Simulation summary

Compound & Space group & Case & Theory & Remark & Formation enthalpy [eV] \\
\hline
Zn$_{7}$S$_{3}$Te$_{4}$ & Imm2 & neutral sulfur vacancy (site 2 of 2), 28-atom cell, chemical potentials of the pure elements & WC & doubtful: it includes the strain energy of another functional's geometry & 3.56 \\
BaPdP & P-6m2 & neutral Ba-on-Pd antisite, 24-atom cell, from the pure elements & r2SCAN+SOC & - & 2.04 \\
VFeIrRh & I$\bar{4}$m2 & neutral iridium vacancy, 32-atom cell, chemical potentials of the pure elements & GGA-PBEsol & doubtful & 3.10 \\
Mg4Au5Al & P4/mmm & neutral Au vacancy (site 1 of 3), 40-atom cell, from the pure elements & r²SCAN & - & 1.20 \\